compound  symmetry  theory  formation energy from the elements [eV atom⁻¹]
cubic HfLa3O12TaZn3  Ia-3  r2SCAN  -3.10
hexagonal Al12Ta  P63/m  PBEsol  0.00
orthorhombic GeMn2O6  Pbcn  r2SCAN  -1.92
Cu2WO4  I-42d  r2SCAN+U+rVV10  -1.32
rhombohedral Be7Li2Nb2O11  R3m  r2SCAN  -2.79
monoclinic Lu2MgO6Pt  P21/c  r2SCAN  -2.74
orthorhombic Ba2NiO3  Immm  r2SCAN  -2.25
tetragonal Co2InTh2  P4/mbm  PBEsol  -0.38
orthorhombic B12KSc8  Pmma  r2SCAN+rVV10  -0.71
cubic CaGa4O8Zn  F-43m  r2SCAN  -2.16
triclinic BHg10MoO18Zn6  P1  r2SCAN  -0.99
orthorhombic Ba2GeLa2Se3  Pmma  r2SCAN+rVV10  -1.98
rhombohedral C9F2KNb2Sc4Zr4  R-3m  r2SCAN  -1.22
cubic CCuNi3  Pm-3m  r2SCAN  0.12
triclinic Ca2O12Zr5  P-1  r2SCAN  -3.65
orthorhombic GdLuO3  Pnma  r2SCAN  -3.74
SbAs3O9  P21/c  HSEsol  -1.23
Mo8Si15P  P4mm  r2SCAN  -0.45
Sc2Co2In  P4/mbm  r2SCAN  -0.29
monoclinic FeN5NiTh3  C2/m  r2SCAN+rVV10  -1.39
trigonal Cu2NiSi  P-3m1  r2SCAN  -0.06
monoclinic CaHf2N3  C2/m  r2SCAN+rVV10  -1.94
cubic AcRaS2  Fd-3m  r2SCAN  -2.27
triclinic MoNb15Ni8O48  P1  r2SCAN+U  -2.60
monoclinic BBeIr2Sr  C2/c  r2SCAN  -0.60
rhombohedral AsRhSe  R3  r2SCAN+rVV10  -0.67
orthorhombic NiPtSi2  Pmc21  r2SCAN  -0.58
monoclinic S2Sc5Se6  P21  r2SCAN+rVV10  -1.87
YBi15O24  Pm  r2SCAN+rVV10  -1.47
BaCoGaGe2  I4mm  r2SCAN  -0.29
tetragonal Te4Zr  P4/mcc  r2SCAN+rVV10  -0.66
rhombohedral Ba2BiNbO6  R-3  r2SCAN  -2.69